DFT results

Q: What does transition-state theory with Eckart tunneling on ωB97M-V//ωB97X-D3(BJ) give for the exchange reaction Ga(CH₃)₃(g) + TiCl₄(g) → Ga(CH₃)₂Cl(g) + Ti(CH₃)Cl₃(g) (remark: not checked against measurements; a lower saddle may exist)?
A: The decadic logarithm of the fraction of reactive collisions in the infinite-pressure limit at 100 °C is -8.0, the decadic logarithm of the fraction of reactive collisions in the infinite-pressure limit at 200 °C is -7.6, the decadic logarithm of the fraction of reactive collisions in the infinite-pressure limit at 300 °C is -7.3 and the decadic logarithm of the fraction of reactive collisions in the infinite-pressure limit at 400 °C is -7.1.

Task: estimate the transition-state theory on r²SCAN+rVV10 result for the reaction TaCl5 → TaCl4* + Cl* on clean tungsten (110) surface (A = 1.13 nm², P = 10 Pa) (remark: this method missed its lab check on sticking probabilities; an upper limit; no saddle was found).
Answer: log10 of the reactive uptake coefficient at 250 °C 0.0

Q: What does transition-state theory on rev-vdW-DF2//r²SCAN+rVV10 give for the reaction MoCl5 → MoCl4* + Cl* at a full inhibitor layer of benzaldehyde (bound by benzaldehyde → C7H5O* + ½ H2; 2.0 per nm²) on clean molybdenum (110) surface (A = 1.54 nm², P = 10 Pa) (remark: not checked against measurements; an upper limit; the inhibitors move aside, over an unknown barrier; with estimated vibrations)?
A: The log10 of the reactive uptake coefficient at 400 °C is 0.0.

Task: estimate the transition-state theory with Eckart tunneling on ωB97M-V//ωB97X-D3(BJ) result for the gas-phase reaction Si(CH₃)₄ + HCOOH → Si(CH₃)₃(OCHO) + CH₄ (remark: this method missed its lab check on rates).
Answer: decadic logarithm of the fraction of reactive collisions in the infinite-pressure limit at 100 °C -28.4, decadic logarithm of the fraction of reactive collisions in the infinite-pressure limit at 200 °C -23.5, decadic logarithm of the fraction of reactive collisions in the infinite-pressure limit at 300 °C -20.3 and decadic logarithm of the fraction of reactive collisions in the infinite-pressure limit at 400 °C -18.0

Task: estimate the transition-state theory on HSE06-D3(BJ)//r²SCAN+rVV10 result for the reaction O-H* + MoCl5 → O-MoCl4* + HCl on amorphous HfO₂ with 6.7 OH/nm² (A = 1.19 nm², P = 10 Pa) (remark: r2SCAN+rVV10 missed its lab check on sticking probabilities; one patch of a glass that a learned potential made; the saddle may be that of another motion; with estimated vibrations).
Answer: log10 of the reactive uptake coefficient at 250 °C 0.0

Q: What does transition-state theory on optB88-vdW//r²SCAN+rVV10 give for the reaction Et2S2 → C2H5S* + C2H5S* (Et2S2 = diethyl disulfide) on clean ruthenium (0001) surface (A = 1.01 nm², P = 10 Pa) (remark: r2SCAN+rVV10 missed its lab check on sticking probabilities; an upper limit; no saddle was found)?
A: The log10 of the reactive uptake coefficient at 250 °C is 0.0.

Task: estimate the transition-state theory on HSE06-D3(BJ)//r²SCAN+rVV10 result for the reaction O-H* + MoO2Cl2 → O-MoO2Cl* + HCl at a full inhibitor layer of acetylacetone (enol) (bound by Hacac + OH* → C5H7O2* + H2O; 3.0 per nm²), less one molecule per cell, on hydroxylated monoclinic ZrO2(-111), with 4.5 bridging OH per nm² (1.33 nm² cell, gas at 10 Pa) (remark: not checked against measurements; from a constrained structure, not a true saddle; the reference layer relaxed to a lower form; with estimated vibrations).
Answer: log10 of the reactive uptake coefficient at 400 °C 0.0

Task: estimate the transition-state theory on r²SCAN+rVV10 result for the reaction O-H* + Hf(NEtMe)4 → O-Hf(NEtMe)3* + HNEtMe (Hf(NEtMe)4 = tetrakis(ethylmethylamido)hafnium) on amorphous Al₂O₃ with 7.2 OH/nm² (A = 2.22 nm², P = 10 Pa) (remark: this method missed its lab check on sticking probabilities; an upper limit; no saddle was found; one patch of a glass that a learned potential made; the slab has a lower form; with estimated vibrations).
Answer: log10 of the reactive uptake coefficient at 250 °C 0.0

Q: What does transition-state theory on rev-vdW-DF2//r²SCAN+rVV10 give for the reaction Hf(NMe2)4 → C8H23HfN4* + H* (by C-H scission, on the surface's metal atoms; Hf(NMe2)4 = tetrakis(dimethylamido)hafnium) at a full inhibitor layer of aniline (bound by aniline → C6H6N* + ½ H2; 4.5 per nm²) on TiN (100), bare (A = 1.78 nm², P = 10 Pa) (remark: not checked against measurements; from a constrained structure, not a true saddle; with estimated vibrations)?
A: The log10 of the reactive uptake coefficient at 250 °C is -39.9.

Q: What does transition-state theory on r²SCAN+rVV10 give for the reaction O-H* + HfCl4 → O-HfCl3* + HCl at a full inhibitor layer of (dimethylamino)trimethylsilane (bound by SiMe3(NMe2) + H* → SiC3H9* + C2H7N; 2.5 per nm²), less one molecule per cell, on amorphous Si2N2O with 1.7 NH2, 3.4 OH and 3.4 NH per nm² (1.18 nm² cell, gas at 10 Pa) (remark: not checked against measurements; its edge-sharing tetrahedra may be unusually reactive; no saddle was found; one patch of a glass that a learned potential made; the products lie above the transition state; the slab has a lower form; with estimated vibrations)?
A: The log10 of the reactive uptake coefficient at 250 °C is -1.0.

Q: What does transition-state theory with Eckart tunneling on ωB97M-V//ωB97X-D3(BJ) give for the gas-phase protolysis Pt(MeCp)(CH3)3 + HI → Pt(MeCp)(CH3)2I + CH4 (remark: this method missed its lab check on rates)?
A: The decadic logarithm of the fraction of reactive collisions in the infinite-pressure limit at 100 °C is -17.2, the decadic logarithm of the fraction of reactive collisions in the infinite-pressure limit at 200 °C is -14.7, the decadic logarithm of the fraction of reactive collisions in the infinite-pressure limit at 300 °C is -12.9 and the decadic logarithm of the fraction of reactive collisions in the infinite-pressure limit at 400 °C is -11.7.

Task: estimate the transition-state theory with Eckart tunneling on ωB97M-V//ωB97X-D3(BJ) result for the gas-phase silylation Nb((CH3)3CN)(N(CH3)2)3 + Si2H6 → Nb((CH3)3CN)(N(CH3)2)2(SiH3) + SiH3N(CH3)2 (remark: not checked against measurements).
Answer: decadic logarithm of the fraction of reactive collisions in the infinite-pressure limit at 100 °C -14.0, decadic logarithm of the fraction of reactive collisions in the infinite-pressure limit at 200 °C -12.5, decadic logarithm of the fraction of reactive collisions in the infinite-pressure limit at 300 °C -11.4 and decadic logarithm of the fraction of reactive collisions in the infinite-pressure limit at 400 °C -10.7

Q: What does transition-state theory with Eckart tunneling on ωB97M-V//ωB97X-D3(BJ) give for the gas-phase reaction CH3C(O)OH + Si(OH)(OSiH3)3 → H2O + Si(OSiH3)3(OC(O)(CH3)) (second reactant: a molecular model of a lone silanol; surface modeled: silica) (remark: not checked against measurements)?
A: The decadic logarithm of the fraction of reactive collisions in the infinite-pressure limit at 100 °C is -12.4, the decadic logarithm of the fraction of reactive collisions in the infinite-pressure limit at 200 °C is -11.5, the decadic logarithm of the fraction of reactive collisions in the infinite-pressure limit at 300 °C is -10.9 and the decadic logarithm of the fraction of reactive collisions in the infinite-pressure limit at 400 °C is -10.4.

Q: What does transition-state theory with Eckart tunneling on ωB97M-V//ωB97X-D3(BJ) give for the addition reaction MoO₂Cl₂ + Si₂H₆ → MoO(SiH₃O)(SiH₃)Cl₂ in the gas phase (remark: not checked against measurements; may be far slower at low pressure)?
A: The decadic logarithm of the fraction of reactive collisions in the infinite-pressure limit at 100 °C is -23.4, the decadic logarithm of the fraction of reactive collisions in the infinite-pressure limit at 200 °C is -19.6, the decadic logarithm of the fraction of reactive collisions in the infinite-pressure limit at 300 °C is -17.2 and the decadic logarithm of the fraction of reactive collisions in the infinite-pressure limit at 400 °C is -15.4.

Task: estimate the transition-state theory with Eckart tunneling on ωB97M-V//ωB97X-D3(BJ) result for the gas-phase abstraction Rh(acac)(cod) + H → Rh(cyclo[CH2CH2CHCHCH2CHCHCH])(acac) + H2 (acac: acetylacetonate, cod: 1,5-cyclooctadiene) (remark: not checked against measurements).
Answer: decadic logarithm of the fraction of reactive collisions in the infinite-pressure limit at 100 °C -4.2, decadic logarithm of the fraction of reactive collisions in the infinite-pressure limit at 200 °C -3.8, decadic logarithm of the fraction of reactive collisions in the infinite-pressure limit at 300 °C -3.5 and decadic logarithm of the fraction of reactive collisions in the infinite-pressure limit at 400 °C -3.3

Q: What does transition-state theory on optB88-vdW//r²SCAN+rVV10 give for the reaction Ru(PhEt)(Et-chd) → Ru(Et-chd)* + PhEt* (Ru(PhEt)(Et-chd) = (1-ethyl-1,4-cyclohexadiene)(ethylbenzene)ruthenium) on clean platinum (111) surface (A = 1.07 nm², P = 10 Pa) (remark: r2SCAN+rVV10 missed its lab check on sticking probabilities; a higher saddle may lie on the way; an upper limit; its electronic state is in doubt; no saddle was found)?
A: The log10 of the reactive uptake coefficient at 250 °C is 0.0.